Mn substituting for Ru in RuNiAl6 [P-6m2] (1 in 4) was studied in LAK, where its near-Fermi-level density of states (DOS, window half-width ≈ 0.4 eV) equals 0.283 states/eV per atom. orthorhombic NbTa6C7 [Immm] was studied in r2SCAN+rVV10, where its near-Fermi-level density of states (DOS, window half-width ≈ 0.4 eV) equals 0.307 states/eV per atom. monoclinic ordered AgAsS1.5Se1.5 [Cm] was studied in GGA-PBE, where its near-Fermi-level density of states (DOS, window half-width ≈ 0.4 eV) equals 0.277 states/eV per atom. Within vdW-DF2, a neutral Cu vacancy in Li4AgCuBi2 [R3m] (32-atom cell) is found to have a near-Fermi-level density of states (DOS, window half-width ≈ 0.4 eV) of 0.105 states/eV per atom. Within GGA-PBEsol, cubic Ba [Im-3m] is found to have a near-Fermi-level density of states (DOS, window half-width ≈ 0.4 eV) of 1.384 states/eV per atom. The point defect Co_In in cubic In2FeS4 [Fd-3m] (25% Co doping) was studied in vdW-DF-cx, where its near-Fermi-level density of states (DOS, window half-width ≈ 0.4 eV) equals 0.535 states/eV per atom, its spin polarization ratio near the Fermi energy equals -51.18 %, its total magnetization of the cell equals 7.997 μ_B and its max. atomic spin moment m_s equals 3.301 μ_B. The neutral point defect V_Al (next to 8 Al, 1 Nb and 3 Ti) in monoclinic Al6NbTi [C2/m] (cell size N_atoms = 24) was studied in GGA-PBEsol, where its near-Fermi-level density of states (DOS, window half-width ≈ 0.4 eV) equals 0.494 states/eV per atom. Within rev-vdW-DF2, the neutral point defect V_Cr in trigonal CrMo2TaN4 [P3m1] (cell size N_atoms = 32) (remark: doubtful: the cells may be in different spin or electronic states, so their differences needn't come from the stated change) is found to have a near-Fermi-level density of states (DOS, window half-width ≈ 0.4 eV) of 0.311 states/eV per atom, a spin polarization ratio near the Fermi energy of 8.94 %, a total magnetization of the cell of 2.366 μ_B and a max. atomic spin moment m_s of 0.767 μ_B. Within DFT-LDA, monoclinic Ta3Ge5Si [C2] is found to have a near-Fermi-level density of states (DOS, window half-width ≈ 0.4 eV) of 0.324 states/eV per atom. C15 Zn2Hf [Fd-3m] was studied in r2SCAN meta-GGA, where its near-Fermi-level density of states (DOS, window half-width ≈ 0.4 eV) equals 0.867 states/eV per atom. Co3NiSi8 [Fmmm] was studied in RPBE, where its near-Fermi-level density of states (DOS, window half-width ≈ 0.4 eV) equals 0.270 states/eV per atom. Within LAK, trigonal Pt2SnSe6 [P-3m1] is found to have a near-Fermi-level density of states (DOS, window half-width ≈ 0.4 eV) of 0.088 states/eV per atom. Within DFT-LDA, Pt6GeSi2 [P-6] is found to have a near-Fermi-level density of states (DOS, window half-width ≈ 0.4 eV) of 0.230 states/eV per atom. Within GGA-PBE, Sn2Si3CGe4 [Imm2] is found to have a near-Fermi-level density of states (DOS, window half-width ≈ 0.4 eV) of 0.146 states/eV per atom. Within GGA-PBE, trigonal PtRhRu2 [P3m1] is found to have a near-Fermi-level density of states (DOS, window half-width ≈ 0.4 eV) of 1.192 states/eV per atom. Within TPSS, tetragonal RuSnSr2O6 [I4/m] is found to have a near-Fermi-level density of states (DOS, window half-width ≈ 0.4 eV) of 0.326 states/eV per atom, a spin polarization ratio near the Fermi energy of -93.69 % and a max. atomic spin moment m_s of 1.394 μ_B. Within GGA-PBEsol, B2 AuZn is found to have a near-Fermi-level density of states (DOS, window half-width ≈ 0.4 eV) of 0.230 states/eV per atom. Within GGA-PBEsol, a sheet of AlSb is found to have a near-Fermi-level density of states (DOS, window half-width ≈ 0.4 eV) of 0.498 states/eV per atom. Within GFN1-xTB (tight binding), the point defect Bi_Nb in a sheet of NbSe2 (25% Bi doping) is found to have a near-Fermi-level density of states (DOS, window half-width ≈ 0.4 eV) of 0.927 states/eV per atom. Within r2SCAN+D4, the neutral point defect H_i in bcc Au (cell size N_atoms = 32) is found to have a near-Fermi-level density of states (DOS, window half-width ≈ 0.4 eV) of 0.267 states/eV per atom. Within GGA-PBEsol, the neutral point defect V_Si (site 1 of 4) in monoclinic Ni3PtTi4Si4 [Pm] (cell size N_atoms = 24) is found to have a near-Fermi-level density of states (DOS, window half-width ≈ 0.4 eV) of 0.682 states/eV per atom. The point defect Cu_Co in tetragonal CoFe6Mn [P4/mmm] (1-in-4 replacement) was studied in r2SCAN meta-GGA, where its near-Fermi-level density of states (DOS, window half-width ≈ 0.4 eV) equals 0.702 states/eV per atom, its spin polarization ratio near the Fermi energy equals -33.75 %, its total magnetization of the cell equals 80.63 μ_B and its max. atomic spin moment m_s equals 2.911 μ_B. Within DFT-LDA, a neutral C interstitial in Ag [Fm-3m] (27-atom cell) (remark: doubtful) is found to have a near-Fermi-level density of states (DOS, window half-width ≈ 0.4 eV) of 0.312 states/eV per atom. The neutral point defect As_Mo in monoclinic ordered W0.5Mo0.5P1.5As0.5 [Cm] (cell size N_atoms = 36) was studied in r2SCAN meta-GGA, where its near-Fermi-level density of states (DOS, window half-width ≈ 0.4 eV) equals 0.186 states/eV per atom. PdCu7 [Pmmm] was studied in TPSS, where its near-Fermi-level density of states (DOS, window half-width ≈ 0.4 eV) equals 0.294 states/eV per atom. Within PW91, the point defect Ge_Si in a sheet of SnSiTe (25% Ge doping) is found to have a near-Fermi-level density of states (DOS, window half-width ≈ 0.4 eV) of 0.483 states/eV per atom. rhombohedral TaSi4C5 [R3m] was studied in GGA-PBE, where its near-Fermi-level density of states (DOS, window half-width ≈ 0.4 eV) equals 0.208 states/eV per atom. The point defect Te_Se (site 1 of 3) in trigonal ordered PtS0.5Se1.5 [P3m1] (1-in-12 replacement) was studied in r2SCAN meta-GGA, where its near-Fermi-level density of states (DOS, window half-width ≈ 0.4 eV) equals 0.207 states/eV per atom. The point defect As_Sn (site 2 of 2) in orthorhombic SnCu2Ag [Amm2] (25% As doping) was studied in GGA-PBEsol, where its near-Fermi-level density of states (DOS, window half-width ≈ 0.4 eV) equals 0.275 states/eV per atom. Within GGA-PBE, a (010)-oriented orthorhombic SnPd surface (3.9 Å thick film) is found to have a near-Fermi-level density of states (DOS, window half-width ≈ 0.4 eV) of 0.477 states/eV per atom. C14 Mg2Sr was studied in DFT-LDA, where its near-Fermi-level density of states (DOS, window half-width ≈ 0.4 eV) equals 0.709 states/eV per atom. cubic ordered Ta0.5Nb0.5Co2 [F-43m] was studied in GGA-PBE, where its near-Fermi-level density of states (DOS, window half-width ≈ 0.4 eV) equals 1.522 states/eV per atom, its spin polarization ratio near the Fermi energy equals -7.85 % and its max. atomic spin moment m_s equals 0.268 μ_B.